Computed values

CdBiI (P2₁/m)
functional: HSE06+D3(BJ)
calculated VBM–CBM gap: 0.97 eV

HfZrVTe₆ (Cm), magnetic moments reversed on every other (001) plane
functional: rVV10
electronic density of states near the Fermi level (within about 0.4 eV): 0.534 states/eV per atom
largest local magnetic moment (spin contribution): 1.648 Bohr magnetons

Pb2ZnSTe2 (I4/mmm)
functional: r²SCAN
electron effective mass m*: 0.20 m_0

BaLi₂Si (P6₃/mmc)
functional: HSEsol
electronic density of states near the Fermi level (within about 0.2 eV): 0.137 states/eV per atom

CaZnCdSeO₆ (R3)
functional: LDA
remark: doubtful: the cells may differ in a second way, such as a distortion that only some of them made, so their differences needn't come from the stated change
volume: 11.1 A^3/atom

Pt₄CoNi (P4/nmm), under +1.5% shear between [110] and [001]
functional: HSE06
calculated VBM–CBM gap: 0.00 eV

CaCuFeGe₂ (I4̄m2), +1.2% isotropic strain within the (001) plane
functional: PBEsol+DMFT
remark: not the ground state
largest paramagnetic-state d-shell local moment at long times: 1.541 Bohr magnetons
highest instantaneous on-site magnetic moment of the d electrons: 2.160 Bohr magnetons
effective mass enhancement: 3.156

LaNiGa₃ (I4mm)
functional: PET-OMat-S (machine-learned potential)
volume: 19.1 A^3/atom

Na₃Ga₃Se₄Te₂, atomically thin sheet
functional: LDA
calculated VBM–CBM gap: 0.00 eV

Ir3Al (I4/mcm), +2% biaxial strain in the (001) plane
functional: SG4
electronic density of states near the Fermi level (within about 0.2 eV): 0.824 states/eV per atom
total energy per atom referenced to zero strain: 13.66 meV/atom
average in-plane stress (tensile positive): 7.406 GPa

Ni2AgCuAl6 (P3m1), +4.5% shear strain between [0001] and [11-20]
functional: r²SCAN
electronic density of states near the Fermi level (within about 0.2 eV): 0.195 states/eV per atom
total energy per atom referenced to zero strain: 7.419 meV/atom
τ_shear: 3.642 GPa

GdY3Al4O12 (Pm)
functional: HISS
hole effective mass (harmonic mean over directions): 0.980 m_0
largest local magnetic moment (spin contribution): 6.927 Bohr magnetons

PbRuO₃ (P2₁/m), at 6 GPa
functional: LDA
calculated Eg^dir: 0.541 eV

FeGaSn (Pmmm)
functional: RPA@r2SCAN
remark: not the ground state; doubtful: it includes the strain energy of another functional's geometry
formation energy from the elements: 0.05 eV/atom

Sr₂Zn₃Al₅ (P4̄m2)
functional: r2SCAN-L
formation energy from the elements: -0.29 eV/atom

antiperovskite tetracobalt nitride, at 8 GPa
functional: PBEsol
volume: 9.6 A^3/atom